Calculated properties

InGa2Al3N6 (space group P3m1, trigonal), neutral In_i defect, simulation box of 36 atoms / PBEsol / largest host-atom relaxation distance 1.576 Å